Simulation summary

PBEsol on r2SCAN geometries predicts that Ag at an Ta site in a-Ta₂N (averaged over the different sites) (remark: not checked against measurements; a learned potential made the glass; only 1 site gave a value; sites were chosen for an easy hop of the host's atom) has an E_bind to an adjacent Ta vacancy (> 0 for attraction) of 0.39 eV.

RPBE on r2SCAN geometries predicts that Mo at an Ta site in a-TaB₂ (averaged over the different sites) (remark: not checked against measurements; a learned potential made the glass; sites were chosen for an easy hop of the host's atom) has an E_bind to an adjacent Ta vacancy (> 0 for attraction) of -0.06 eV, a vacancy exchange barrier with a neighboring Ta vacancy of 1.54 eV and an activation energy of the vacancy hop relative to that of Ta itself (difference in barriers minus vacancy binding) of -0.23 eV.

PBEsol on r2SCAN geometries gives Zn at an Ta site in a-TaN (averaged over the different sites) (remark: not checked against measurements; a learned potential made the glass; some hops differ from the host atom's; only 2 sites gave a value; sites were chosen for an easy hop of the host's atom) an E_bind to an adjacent Ta vacancy (> 0 for attraction) of -0.05 eV.

RPBE on r2SCAN geometries gives Cu on Ta's site in amorphous Cu50Ta50 (mean over sites) (remark: not checked against measurements; a learned potential made the glass; only 2 sites gave a value; sites were chosen for an easy hop of the host's atom) an E_bind to an adjacent Ta vacancy (> 0 for attraction) of -0.15 eV and a vacancy exchange barrier with a neighboring Ta vacancy of 0.37 eV.

PBEsol on r2SCAN geometries predicts that Nb at an Ta site in a-TaN (averaged over the different sites) (remark: not checked against measurements; a learned potential made the glass; sites were chosen for an easy hop of the host's atom) has an E_bind to an adjacent Ta vacancy (> 0 for attraction) of -0.08 eV, a vacancy exchange barrier with a neighboring Ta vacancy of 1.52 eV and an activation energy of the vacancy hop relative to that of Ta itself (difference in barriers minus vacancy binding) of -0.11 eV.

RPBE on r2SCAN geometries predicts that Mg at an Ta site in a-Ta₅₀Si₂₀N₃₀ (averaged over the different sites) (remark: not checked against measurements; a learned potential made the glass; sites were chosen for an easy hop of the host's atom) has an E_bind to an adjacent Ta vacancy (> 0 for attraction) of 0.40 eV, a vacancy exchange barrier with a neighboring Ta vacancy of 0.36 eV and an activation energy of the vacancy hop relative to that of Ta itself (difference in barriers minus vacancy binding) of -1.59 eV.

RPBE on r2SCAN geometries gives Ir at an Ta site in a-TaB₂ (averaged over the different sites) (remark: not checked against measurements; a learned potential made the glass; some hops differ from the host atom's; sites were chosen for an easy hop of the host's atom) an E_bind to an adjacent Ta vacancy (> 0 for attraction) of 0.04 eV and an activation energy of the vacancy hop relative to that of Ta itself (difference in barriers minus vacancy binding) of -1.13 eV.

r2SCAN gives Ti at an Ta site in a-TaC (averaged over the different sites) (remark: not checked against measurements; a learned potential made the glass; sites were chosen for an easy hop of the host's atom) an E_bind to an adjacent Ta vacancy (> 0 for attraction) of -0.06 eV, a vacancy exchange barrier with a neighboring Ta vacancy of 0.93 eV and an activation energy of the vacancy hop relative to that of Ta itself (difference in barriers minus vacancy binding) of -0.43 eV.

RPBE on r2SCAN geometries predicts that Sb on Ta's site in amorphous TaN (mean over sites) (remark: not checked against measurements; a learned potential made the glass; some hops don't start from their lowest state; some hops differ from the host atom's; only 2 sites gave a value; sites were chosen for an easy hop of the host's atom) has an E_bind to an adjacent Ta vacancy (> 0 for attraction) of 0.87 eV and an activation energy of the vacancy hop relative to that of Ta itself (difference in barriers minus vacancy binding) of -1.97 eV.

RPBE on r2SCAN geometries predicts that Na on Ta's site in amorphous Ta75Si25 (mean over sites) (remark: not checked against measurements; a learned potential made the glass; only 1 site gave a value; sites were chosen for an easy hop of the host's atom) has an E_bind to an adjacent Ta vacancy (> 0 for attraction) of 0.48 eV, a vacancy exchange barrier with a neighboring Ta vacancy of 0.12 eV and an activation energy of the vacancy hop relative to that of Ta itself (difference in barriers minus vacancy binding) of -1.14 eV.

RPBE on r2SCAN geometries predicts that Au on Ta's site in amorphous Ta50N32O18 (mean over sites) (remark: not checked against measurements; a learned potential made the glass; some hops differ from the host atom's; only 2 sites gave a value; sites were chosen for an easy hop of the host's atom) has an E_bind to an adjacent Ta vacancy (> 0 for attraction) of -0.13 eV.

RPBE on r2SCAN geometries gives P at an Ta site in a-TaN (averaged over the different sites) (remark: not checked against measurements; a learned potential made the glass; some hops don't start from their lowest state; some hops differ from the host atom's; sites were chosen for an easy hop of the host's atom) an E_bind to an adjacent Ta vacancy (> 0 for attraction) of 0.18 eV and an activation energy of the vacancy hop relative to that of Ta itself (difference in barriers minus vacancy binding) of -1.11 eV.